Computed values

NaTl-type LiIn by r2SCAN -> formation energy -0.36 eV per atom
Tl3CuO2 in C2/c by BEEF-vdW -> formation energy -0.57 eV per atom
Ho2CBi in P63/mmc by r2SCAN -> formation energy -0.76 eV per atom
Li2SrAl in Fm-3m by r2SCAN -> formation energy -0.07 eV per atom
Li4WO5 in P-1 by r2SCAN -> formation energy -2.39 eV per atom
Mn4AsP3 in Pm by r2SCAN -> formation energy -0.49 eV per atom
Ba2GaAlH9F in R3 by r2SCAN -> formation energy -0.73 eV per atom
KCuH2 in I-42d by r2SCAN -> formation energy -0.15 eV per atom
GeAsTe in P-3m1 by vdW-DF3-opt2 -> formation energy -0.05 eV per atom
Sn2(BO3)I in P321 by r2SCAN+rVV10 -> formation energy -1.64 eV per atom
scandium orthotantalate in Cmmm by r2SCAN -> formation energy -3.43 eV per atom
TiTaH3 in P4/nmm by r2SCAN -> formation energy -0.40 eV per atom